Simulation summary

[r²SCAN+rVV10] β-ZrF4 (100) surface, ligand transfer F* + HI → I* + HF, which hands I to a top Zr atom (originally bonded to 6 F), surface unit cell of 1.54 nm² (remark: not checked against measurements): adsorption energy before reaction (negative if bound) = -0.61 eV, reaction energy (from the separated reactants to the separated products) = 0.37 eV, reaction energy (from the separated reactants to the adsorbed products, before desorption) = -0.17 eV, desorption energy of the gaseous product = 0.54 eV
[r²SCAN+rVV10] one Rh atom on free-standing monolayer 1T-HfSe2 with one Se vacancy in the upper face, at the transition state for passing through: height above the sheet's mid-plane = 0.23 Å, Bader charge of Rh = -0.59 e, shortest Rh-Hf distance = 2.50 Å, shortest Rh-Se distance = 2.77 Å, deformation energy of the sheet = 0.42 eV
[HSE06+rVV10 on r²SCAN+rVV10 geometries] single Mg atom on free-standing pristine h-BN monolayer (remark: not checked against measurements): barrier to pass through the sheet from where it lands = 6.97 eV
[HSE06 on r²SCAN geometries] amorphous In-Ga-Zn oxide (In:Ga:Zn = 1:3:2), Zn atom (neighbours O at 1.90, 1.94, 2.02 and 2.15 Å; nearest metal Zn at 2.78 Å; 1.58 Å from the defect) at an O vacancy (charge +1; the missing O was bonded to 2 Ga and 2 Zn; nearest metals Zn at 1.6 Å, Ga at 1.8 Å, Ga at 2.3 Å, Zn at 2.4 Å and Ga at 3.4 Å) (remark: a learned potential made the glass; this form is never the stable one in HSE06): net s spin on the atom (in its PAW sphere) = 0.013 electrons, net p spin on the atom (in its PAW sphere) = 0.018 electrons, net d spin on the atom (in its PAW sphere) = 0.013 electrons
[HSE] zircon-type HfSiO4, C_{Si} center (remark: the host's gap may be too narrow): transition level above valence band (0/-2) = 5.61 eV, transition level below conduction band (0/-2) = 1.60 eV
[rev-vdW-DF2//r²SCAN+rVV10] amorphous Si3N4 film surface with NH2 and NH site densities of 4.3 and 4.3 nm⁻², respectively, MoOF4 adsorbed on a full inhibitor layer of acetylacetone (enol) (bound by Hacac + NH2* → C5H7O2* + NH3; 3.4 per nm²), 1.16 nm² surface unit cell (remark: not checked against measurements; one patch of a glass that a learned potential made; the slab has a lower form): molecular adsorption energy (negative if bound) = -1.12 eV
[GGA-PBEsol] low-cristobalite SiO2(101) (single-silanol coverage: 4.9 nm⁻²), band of the antisymmetric C-H stretch of CH2 bonded to two C (mixed with the antisymmetric C-H stretch of CH2 bonded to C and Si; one mode per cell) at the reacting site after the step O-H* + Si(nPr)Cl3 → O-Si(nPr)Cl2* + HCl, 1.6 nm² supercell (remark: such values missed their lab check in r2SCAN+rVV10; the product may have lower forms): harmonic wavenumber = 2997 cm-1
[GGA-PBEsol] twin boundary on the (33-61) plane of WC-structure WC (remark: not checked against measurements): work of separation = 4.49 J/m²